Simulation summary

fluorine at a Σ3 (110) twist grain boundary in body-centered cubic molybdenum, interstitial, 2.37 solute atoms per nm² by PBEsol + Landauer transport (remark: the same calculation in r2SCAN missed its lab check on pure metals' clean boundaries; may not be converged) → change in specific resistance relative to the clean grain boundary 0.274 fΩ m², specific resistance 1.01 fΩ m², mean electron reflectance 54.8 %, Landauer conductance divided by cross-sectional area 0.5405 ×10¹⁵ S/m²
low-density a-SiO₂, one HCl molecule, at one cell's bottleneck, in a ring of 10 Si and 10 O atoms, centred 2.72 Å from the nearest atom of the undisturbed glass, closest contact H to O 2.35 Å by rev-vdW-DF2 on r2SCAN+rVV10 geometries (remark: not checked against measurements; the glass is a bond-switching model) → overall permeation barrier along the optimal minimum-energy path (MEP) through the glass, referenced to the isolated gas species -0.08 eV, diffusion activation energy ED (maximum along the most favourable pathway through the glass, measured from the most stable site) 0.30 eV
La-doped wurtzite Al₀.₈₃Sc₀.₁₇N with La on 16.7% of cation sites, stress-free, one quasi-random Al32Sc8La8N48 cell, single domain by hybrid DFT (HSE06) (remark: not checked against measurements) → elastic constant C11 236 GPa, elastic constant C12 129 GPa, elastic constant C13 112 GPa, elastic constant C33 234 GPa, elastic constant C44 68 GPa
amorphous Si3N4, one Ar atom, at one cell's bottleneck, centred 1.92 Å from the nearest atom of the undisturbed glass, closest contact Ar to N 2.36 Å by r2SCAN+rVV10 (remark: a learned potential made the glass; bonds of the glass change; the gas only turns or shifts at the saddle; counted from a lower form of the glass; a lower path may be missing) → length of the jump through the saddle point 0.4 Å, maximum net host-atom displacement Δr_max for the jump 1.2 Å, barrier height of that single hop above the higher of its two minima, at coarser numerical settings 0.24 eV, migration energy Em for that individual jump from its deeper side, computed with coarser settings 1.32 eV
free-standing α-Ga₂O₃(11-20) slab (corundum, R-3c) with 6 cation layers, indexed on a 5.0 × 5.0 × 13.4 Å cell, with 2 HF taken up on each face per 39 Å² cell by r2SCAN+rVV10 (remark: not checked against measurements; sensitive to the arrangement of H; the k-mesh can miss a band edge) → χ (bulk CBM, two-surface average) 4.68 eV
amorphous InGaZnO₄ surface with an OH density of 6.9 nm⁻², reaction BuSH → SBu* + H* (by S-H scission; BuSH = butanethiol), 1.16 nm² cell by HSE06-D3(BJ)//r2SCAN+rVV10 (remark: r2SCAN+rVV10 missed its lab check on barriers; a lower path may exist; one patch of a glass that a learned potential made; the slab has a lower form) → transition-state energy relative to the adsorbed state 0.56 eV, apparent activation energy relative to the separated reactants -0.42 eV
the gas-phase ion-pair formation e⁻ + AlMe2(NSi2H6) → AlMe2⁺ + NSi2H6⁻ + e⁻ by r2SCAN-D4//ωB97X-D3(BJ) (remark: not checked against measurements) → 0 K thermochemical limit for the reaction 8.08 eV
otherwise H-covered Si(001)-2×1, band of the antisymmetric deformation of SiH3 bonded to Ge (mixed with the antisymmetric deformation of SiH3 bonded to Si; 2 modes per cell) at the reacting site after the step Si2H6(g) → SiH3* + SiH3* (at the two atoms of one dimer (bare Si and bare Ge)), 2.4 nm² cell by rev-vdW-DF2 (remark: not checked against measurements; the product may have lower forms) → IIR per cell (E ⊥ surface) 0.9 km/mol
freestanding (101)-oriented HfO₂ thin film 4 cation layers thick, cut from the ferroelectric orthorhombic Pca2_1 phase, polar axis c, with 1 × (OH⁻ added on the positive face and H⁺ added on the negative face) per 36 Å² cell by HSE06 on r2SCAN+rVV10 geometries (remark: not checked against measurements; sensitive to the arrangement of H) → vacuum level difference between the polar faces (positive minus negative) -0.10 eV, IE shift vs. bare film (from bulk Ev, avg. of both faces) 0.01 eV
bare Ru(0001), reaction AlEt3 → AlEt2* + Et* (AlEt3 = triethylaluminium) at a full inhibitor layer of (dimethylamino)trimethylsilane (bound by SiMe3(NMe2) → SiC5H14N* + ½ H2; 1.9 per nm²), 1.57 nm² cell by optB88-vdW//r2SCAN+rVV10 (remark: not checked against measurements; the inhibitors move aside, over an unknown barrier) → energy change of reaction from isolated reactants to adsorbed products -1.17 eV
the gas-phase reaction ScF3 + NH3 → ScF2(NH2) + HF by ωB97M(2)//PBE0-D3(BJ) (remark: not checked against measurements) → ΔrH(298 K) 117.1 kJ mol⁻¹
D022 TaPd₃ (space group I4/mmm) by RPBE → lattice parameter along the a axis 3.954 Å, unit-cell parameter c 8.122 Å [experiment: a = 3.89 Å (TiAl3 type (DO22))]
amorphous In-Ga-Zn oxide (In:Ga:Zn = 4:2:3), O atom (bonded to 3 In and 1 Zn; 2.67 Å from the defect) at interstitial H (charge -1; as H on metal; nearest metals In at 1.7 Å, In at 2.1 Å, Zn at 2.9 Å, Ga at 3.0 Å and In at 3.1 Å) by DFT (r2SCAN) (remark: not checked against measurements; a learned potential made the glass; usually not the lowest form at this charge; without the cell's charged background, about 0.2 eV higher per unit of positive charge; with the core hole its sign may differ) → O 1s XPS binding energy shift (initial-state approximation) referenced to the mean of all O sites in the defect-free film -0.37 eV, initial-state O 1s core-level binding energy shift relative to the same atom in the defect-free structure -0.04 eV
zinc-blende InP (space group F-43m), B on In's site, charge 0, Td symmetry, local vibrational mode: the 2nd highest of 2, 3-fold degenerate, in a phonon gap by DFT (r2SCAN) → largest single-atom fractional contribution to the mode kinetic energy among the 4 P neighbors 2.10 Å away from the B of the defect 0.18, squared amplitude of the normalized mass-weighted eigenvector on a P atom 2.10 Å from the defect B, 2nd largest of 4 such values 0.17, 3rd largest fractional contribution to the mode kinetic energy among the 4 P neighbors 2.10 Å away from the B of the defect 0.17, mode KE fraction on one P at 2.10 Å from defect B (4th highest of 4 values) 0.17, fraction of the mode's kinetic energy localized on the defect's B atom 0.11
the reactant complex of the gas-phase oxidative addition Rh(acac)(CO) + SiH2Cl2 → RhH(SiHCl2)(acac)(CO), singlet; acac: acetylacetonate by ωB97M-V//ωB97X-D3(BJ) (remark: not checked against measurements) → enthalpy minus the summed enthalpies of the isolated reactants, all at 298 K -85.0 kJ mol⁻¹
[Sb(OH)₃] dissolved in water, trigonal pyramidal, singlet by ωB97M-V/SMD//B3LYP-D4 with no outer waters → IAO net charge q(Sb) 1.64 e, mean IAO fragment charge per hydroxido ligand -0.55 e, IAO charge on the most positive H 0.399 e
monoclinic ZrO₂(-111), hydroxylated (4.5 bridging OH per nm²), reaction Ru(tmm)(CO)3 → Ru(tmm)(CO)2* + CO (Ru(tmm)(CO)3 = tricarbonyl(trimethylenemethane)ruthenium) at a full inhibitor layer of trimethoxy(propyl)silane (bound by Si(nPr)(OMe)3 + H* → SiC5H13O2* + CH4O; 2.3 per nm²), 1.33 nm² cell, gas at 10 Pa by transition-state theory on r2SCAN+rVV10 (remark: not checked against measurements; from a constrained structure, not a true saddle; the final products' energy is unknown; with estimated vibrations) → log10 of the net turnover frequency in s⁻¹ at 150 °C, neglecting competing reactions -61.0, log10 of the net turnover frequency in s⁻¹ at 250 °C, neglecting competing reactions -49.5, log10 of the net turnover frequency in s⁻¹ at 350 °C, neglecting competing reactions -41.7
clean NiAl(110) by r2SCAN on r2SCAN+rVV10 geometries → electron work function 4.8 eV
MoOCl₂ bound to the silicon-terminated (10-11) face of hexagonal-phase MoSi₂ by detailed balance with unit sticking on optB88-vdW//rev-vdW-DF2 (remark: the same calculation in rev-vdW-DF2 missed its lab check on binding energies) → log10 of the rate constant for desorption in s⁻¹ at 200 °C -26.2, log10 of the rate constant for desorption in s⁻¹ at 300 °C -18.3, log10 of the rate constant for desorption in s⁻¹ at 400 °C -12.8
SrHfO₃ crystallized in a perovskite lattice, (001) film at -1% biaxial strain, space group P21/m, pseudocubic axes a ≤ b, single domain at 0 K and fixed strain by DFT-LDA (remark: not checked against measurements) → out-of-plane differential permittivity averaged over fields from −1 to +1 MV/cm 29.3, P_ind normal to the film (E = 1 MV/cm) 2.50 μC cm⁻², energy-storage density W at 1 MV/cm normal to the film 1.26 J/cm³
IrSi (space group Pnma), randomly distributed O interstitials, 12.0 per 100 lattice sites by LDA on PBEsol geometries (remark: a cell changed shape, which a film might not allow) → g(EF), electronic density of states per atom at the Fermi level 0.26 states/(eV atom)
a-Al₂O₃/a-InGa₃Zn₂O₈ interface with a nearby oxygen vacancy, 1.1 Å into the amorphous InGa3Zn2O8 from interface 1 by hybrid DFT (HSE06) (remark: one site in one model; shallow levels aren't counted; a lower structure may be missing) → stable charge state q for any EF in the a-InGa₃Zn₂O₈ gap 2 e
unimolecular decomposition InHFCl⁻ → Cl⁻ + InHF in vacuum by ωB97M-V//ωB97X-D3(BJ) (remark: not checked against measurements) → ΔE_diss(0 K) 1.95 eV
amorphous Al₂O₃ bearing 7.2 fluorine atoms per square nanometer, reaction F* + RuO4 → RuO4F* (bound by one of its O in the place of that F), 1.11 nm² cell, gas at 10 Pa by transition-state theory on rev-vdW-DF2//r2SCAN+rVV10 (remark: this method missed its lab check on sticking probabilities; one patch of a glass that a learned potential made; the product can fall back, so it assumes a further step that takes 1 s; the slab has a lower form) → log10 of the net turnover frequency in s⁻¹ at 150 °C, neglecting competing reactions -14.0, log10 of the net turnover frequency in s⁻¹ at 250 °C, neglecting competing reactions -13.8, log10 of the net turnover frequency in s⁻¹ at 350 °C, neglecting competing reactions -13.6, log10 of the net turnover frequency in s⁻¹ at 450 °C, neglecting competing reactions -13.5
amorphous phase of In-Ga-Zn-O with 1:3:2 cation stoichiometry, In atom (with a share of the trapped electrons; neighbours O at 2.08, 2.19 and 2.37 Å; nearest metal Ga at 2.71 Å; 2.96 Å from the defect) at an O vacancy holding one H (charge -1; as H on metal; the missing O was bonded to 1 In and 2 Ga; nearest metals Ga at 1.8 Å, Ga at 2.0 Å, Ga at 2.8 Å, In at 3.0 Å and Zn at 3.3 Å) by DFT (r2SCAN) (remark: a learned potential made the glass; metals trap two of the electrons, and in HSE06 such forms are almost never as stable as charge +1; includes a lasting rearrangement of the glass) → change in s-orbital occupation in the atomic sphere relative to the same atom in the defect-free structure 0.28
isolated neutral Kr–Bi atom pair, lowest electronic state found, positive if the Bi end is positive by scalar-relativistic r2SCAN → μ at 0.35 Å separation -4.38 D, μ at 0.4 Å separation -2.33 D, μ at 0.45 Å separation 1.24 D, μ at 0.5 Å separation 1.72 D, μ at 0.6 Å separation -0.73 D, μ at 0.7 Å separation -4.16 D
gas-phase reaction Sn(NEt2)2 → SnH(NEt2) + EtN=CHMe by r2SCAN-D4//PBE0-D3(BJ) (remark: not checked against measurements) → ΔrH(298 K) 104.6 kJ mol⁻¹
Ir (space group Fm-3m), S interstitial defect, under 1 bar of S2, if no compound forms by RPBE on rescaled r2SCAN geometries (remark: not checked against measurements; the small cell strains the interstitial, raising its energy) → log10 of the sulfur solubility (atoms per host atom) at 100 °C -64.5, log10 of the sulfur solubility (atoms per host atom) at 400 °C -38.2, log10 of the sulfur solubility (atoms per host atom) at 800 °C -25.9
reaction SiCH3* → CH3* + Si* on Co/Si-terminated CoSi(100) precovered with 7.7 O per nm², 1.17 nm² cell by harmonic transition-state theory on RPBE//rev-vdW-DF2 (remark: the surface itself rearranges; the layer rearranges into a lower form than its reference; the layer has a lower arrangement that the search missed; counts from the reactant's rearranged layer) → log10 of the forward rate constant in s⁻¹ at 200 °C -4.6, log10 of the forward rate constant in s⁻¹ at 300 °C -1.6, log10 of the forward rate constant in s⁻¹ at 400 °C 0.4, 300 °C reverse rate constant per site at unit coverages, log10(k/s⁻¹) 3.0
substitutional B on the S site in freestanding 1T-HfS₂ monolayer by dielectric-dependent range-separated hybrid r2SCAN (remark: depends on the cell's size; one charge is never the lowest in HSE06 (negative U); such values missed their lab check) → acceptor level (0/-) above Ev 2.48 eV, acceptor level (0/-) below Ec 0.57 eV, ε(0/-1) vs. vacuum -5.01 eV
AlHI₂* dissociation to AlI₂* + H* at the (111) surface of copper by harmonic transition-state theory on optB88-vdW//rev-vdW-DF2 (remark: the same calculation in rev-vdW-DF2 missed its lab check on barriers) → log10 of the forward rate constant in s⁻¹ at 200 °C 10.1, log10 of the forward rate constant in s⁻¹ at 300 °C 10.6, log10 of the forward rate constant in s⁻¹ at 400 °C 10.9, 300 °C reverse rate constant per site at unit coverages, log10(k/s⁻¹) 12.0, log₁₀ of the surface reaction probability per collision from the gas phase at 300 °C 0.0
the aqueous equilibrium [Ru(H2O)6]³⁺ + C2H7NO ⇌ [Ru(C2H7NO)(H2O)4]³⁺ + 2 H2O, ligand, in any protonation state: ethanolamine by ωB97M-V/SMD//B3LYP-D4 with 12 explicit outer waters (remark: this method missed its lab check; the method's mean absolute error on like measurements is 1.8 log units) → common logarithm of the equilibrium binding constant at 25 °C 12.0, standard Gibbs energy of reaction (ΔrG°) at 25 °C -68.6 kJ mol⁻¹